Computed values

Q: What does PBE0-D3(BJ)/SMD//B3LYP-D4 give for H2O + SiF2(OH)(OSiF3) → SiF3(OH) + SiF2(OH)2 (in water) (undissociated molecules at 1 mol/L in pure water, no explicit solvent) (remark: checked against only a few measurements)?
A: The reaction Gibbs energy ΔrG at 25 °C is -10.4 kJ mol⁻¹.

Task: estimate the LC-ωPBE-D3(BJ)/SMD//B3LYP-D4 result for H2O + Si(OH)3(OSiF2(OH)) → SiF2(OH)2 + Si(OH)4 (in water) (undissociated molecules at 1 mol/L in pure water, no explicit solvent) (remark: checked against only a few measurements).
Answer: reaction Gibbs energy ΔrG at 25 °C -0.9 kJ mol⁻¹

Task: estimate the r2SCAN-D4/SMD//B3LYP-D4 result for HF + Si2H6 → SiH2F(SiH3) + H2 (in water) (undissociated molecules at 1 mol/L in pure water, no explicit solvent) (remark: checked against only a few measurements; the continuum hydrates HF too weakly).
Answer: reaction Gibbs energy ΔrG at 25 °C -85.2 kJ mol⁻¹

Task: estimate the r2SCAN-D4/SMD//B3LYP-D4 result for H2O + Si(OH)3(OHfF3) → Si(OH)4 + HfF3(OH) (in water) (undissociated molecules at 1 mol/L in pure water, no explicit solvent) (remark: checked against only a few measurements).
Answer: reaction Gibbs energy ΔrG at 25 °C 2.8 kJ mol⁻¹

Task: estimate the LC-ωPBE-D3(BJ)/SMD//B3LYP-D4 result for NH2OH + W(O)2(OH)(OW(O)2(OH)) → W(O)2(OH)(ONH2) + W(O)2(OH)2 (in water) (undissociated molecules at 1 mol/L in pure water, no explicit solvent) (remark: checked against only a few measurements).
Answer: reaction Gibbs energy ΔrG at 25 °C -19.9 kJ mol⁻¹

Q: What does DLPNO-CCSD(T)/CBS//B3LYP-D4 plus ωB97M-V/SMD solvation give for HF + SiH(SiH3)3 → SiF(SiH3)3 + H2 (in water) (undissociated molecules at 1 mol/L in pure water, no explicit solvent) (remark: checked against only a few measurements; the continuum hydrates HF too weakly)?
A: The reaction Gibbs energy ΔrG at 25 °C is -62.2 kJ mol⁻¹.

Q: What does PBE0-D3(BJ)/SMD//B3LYP-D4 give for H2O + P(O)(OH)2(OB(OH)2) → H3PO4 + B(OH)3 (in water) (undissociated molecules at 1 mol/L in pure water, no explicit solvent) (remark: checked against only a few measurements)?
A: The reaction Gibbs energy ΔrG at 25 °C is -18.7 kJ mol⁻¹.

Task: estimate the DLPNO-CCSD(T)/CBS//B3LYP-D4 plus ωB97M-V/SMD solvation result for the aqueous reaction H2SO4 + Al(OH)2(OAl(OH)2(H2O))(H2O) → S(O)2(OH)(OAl(OH)2(H2O)) + Al(OH)3(H2O) (undissociated molecules at 1 mol/L in pure water, no explicit solvent) (remark: checked against only a few measurements).
Answer: reaction Gibbs energy ΔrG at 25 °C -20.8 kJ mol⁻¹

Task: estimate the r2SCAN-D4/SMD//B3LYP-D4 result for H2O2 + GeH2F(GeH3) → H2O + GeHF(OH)(GeH3) (in water) (undissociated molecules at 1 mol/L in pure water, no explicit solvent) (remark: checked against only a few measurements).
Answer: reaction Gibbs energy ΔrG at 25 °C -373.8 kJ mol⁻¹

Task: estimate the PBE0-D3(BJ)/SMD//B3LYP-D4 result for the aqueous transformation of the reactants HCl and Sc(OH)2(OSc(OH)2(H2O))(H2O) into the products ScCl(OH)2(H2O) and Sc(OH)3(H2O) (undissociated molecules at 1 mol/L in pure water, no explicit solvent) (remark: checked against only a few measurements).
Answer: reaction Gibbs energy ΔrG at 25 °C -31.6 kJ mol⁻¹

Task: estimate the r2SCAN-D4/SMD//B3LYP-D4 result for HCl + Te(GeH3)(GeH2OH) → TeH(GeH3) + GeH2Cl(OH) (in water) (undissociated molecules at 1 mol/L in pure water, no explicit solvent) (remark: checked against only a few measurements).
Answer: reaction Gibbs energy ΔrG at 25 °C -20.3 kJ mol⁻¹

Q: What does PBE0-D3(BJ)/SMD//B3LYP-D4 give for the formation of P(O)(OH)2(OSiH(SiH3)2) and H2O from H3PO4 and SiH(OH)(SiH3)2 in water (undissociated molecules at 1 mol/L in pure water, no explicit solvent) (remark: checked against only a few measurements)?
A: The reaction Gibbs energy ΔrG at 25 °C is 2.5 kJ mol⁻¹.

Q: What does r2SCAN-D4/SMD//B3LYP-D4 give for the aqueous reaction HCl + InCl2(SbH2)(H2O) → InCl3(H2O) + SbH3 (undissociated molecules at 1 mol/L in pure water, no explicit solvent) (remark: checked against only a few measurements)?
A: The reaction Gibbs energy ΔrG at 25 °C is -12.3 kJ mol⁻¹.

Q: What does r2SCAN-D4/SMD//B3LYP-D4 give for HF + Nb(O)(OH)2(NHNb(O)(OH)2) → Nb(O)(OH)2(NH2) + Nb(O)F(OH)2 (in water) (undissociated molecules at 1 mol/L in pure water, no explicit solvent) (remark: checked against only a few measurements; the continuum hydrates HF too weakly)?
A: The reaction Gibbs energy ΔrG at 25 °C is -103.1 kJ mol⁻¹.

Task: estimate the DLPNO-CCSD(T)/CBS//B3LYP-D4 plus ωB97M-V/SMD solvation result for HF + Si(OSiH3)4 → SiF(OSiH3)3 + SiH3(OH) (in water) (undissociated molecules at 1 mol/L in pure water, no explicit solvent) (remark: checked against only a few measurements; the continuum hydrates HF too weakly).
Answer: reaction Gibbs energy ΔrG at 25 °C -23.9 kJ mol⁻¹

Task: estimate the ωB97M-V/C-PCM//B3LYP-D4 result for HF + GeH(OH)2(SiH3) → GeHF(OH)2 + SiH4 (in water) (undissociated molecules at 1 mol/L in pure water, no explicit solvent) (remark: checked against only a few measurements).
Answer: reaction Gibbs energy ΔrG at 25 °C -67.5 kJ mol⁻¹